First-principles data

Ga5N4As (space group R3m) / PBE / cell volume per atom 14.0 Å3/atom
TaSi5C6 (space group P3m1) / PET-OMat-S (machine-learned potential) (remark: without LO-TO splitting) / highest phonon wavenumber at q = 0 (without LO–TO splitting) 857 cm^-1
TiSnPb2O6 (space group P4/mmm) / PW91 / calculated smallest direct gap 1.856 eV
CaRuO3 (space group Pnma), -0.8% uniaxial strain along [100] / PBEsol / total magnetic moment per atom 0.23 μB per atom
Ca3PCl3 (space group Pm-3m), +3.6% shear strain between [110] and [001] / GW (G0W0@PBE) / calculated band gap 3.32 eV
NbMoSe4 (space group P-6m2) / PBE+D3(BJ) / unit-cell edge length a 3.350 Å / c lattice constant 12.61 Å / theoretical density 6.841 g/cc / average nearest-neighbor distance 2.561 Å
Mo2W2TaC5 (space group P3m1), at 4.5 GPa / PBE / unit-cell edge length a 2.928 Å / c lattice constant 14.20 Å / theoretical density 12.61 g/cc / average nearest-neighbor distance 2.192 Å / shortest C–X distance (X in the first shell) 2.169 Å / longest C bond length in the first coordination shell 2.261 Å
PVC2 (space group P6_3mc) / PET-OMAD-S (machine-learned potential) (remark: doubtful: it includes the strain energy of another functional's geometry) / E_f 0.27 eV per atom
NbTa2Si6 (space group C222) / RPBE / DOS within ~0.2 eV of E_F 0.368 states/eV per atom
Pb6C5Ge (space group P3m1) / r²SCAN+rVV10 / DOS within ~0.4 eV of E_F 0.205 states/eV per atom
Pb3Mg2S4Se (space group Imm2) / PBEsol / cell volume per atom 23.2 Å3/atom
GaIn4PSb4 (space group Cm), +2% biaxial strain in the (010) plane / PBE / longest Sb bond length in the first coordination shell 2.934 Å / relative change in the (010) interplanar spacing -1.134 %